DFT results

r2SCAN+rVV10 gives a substrate-free HfO₂ film 8 cation layers thick, cut parallel to the (110) plane of the tetragonal P42/nmc crystal (indexed on a 3.6 × 3.6 × 5.2 Å cell, bare) (remark: not checked against measurements; it may have no barrier to the lower form; only metastable) an effective co-ordination number of cation layer 1, counting inwards from the face whose vacuum level is higher of 4.9, an effective co-ordination number of cation layer 2, counting inwards from the face whose vacuum level is higher of 6.3, an effective co-ordination number of cation layer 3, counting inwards from the face whose vacuum level is higher of 6.6, an effective co-ordination number of cation layer 4, counting inwards from the face whose vacuum level is higher of 6.6, an effective co-ordination number of cation layer 5, counting inwards from the face whose vacuum level is higher of 6.7 and an effective co-ordination number of cation layer 6, counting inwards from the face whose vacuum level is higher of 6.5. r2SCAN+rVV10 predicts that a freestanding Hf₀.₅Zr₀.₅O₂ membrane with (010) faces and 6 cation layers, derived from the antipolar orthorhombic Pbca polymorph (indexed on a 10.0 × 5.2 × 5.1 Å cell, Hf and Zr in alternate planes, with 2 HF taken up on each face per 51 Å² cell) (remark: not checked against measurements; sensitive to the arrangement of H) has an effective co-ordination number of cation layer 1, counting inwards from the face whose vacuum level is higher of 6.1, an effective co-ordination number of cation layer 2, counting inwards from the face whose vacuum level is higher of 6.9, an effective co-ordination number of cation layer 3, counting inwards from the face whose vacuum level is higher of 6.8, an effective co-ordination number of cation layer 4, counting inwards from the face whose vacuum level is higher of 6.9, an effective co-ordination number of cation layer 5, counting inwards from the face whose vacuum level is higher of 6.8 and an effective co-ordination number of cation layer 6, counting inwards from the face whose vacuum level is higher of 6.1.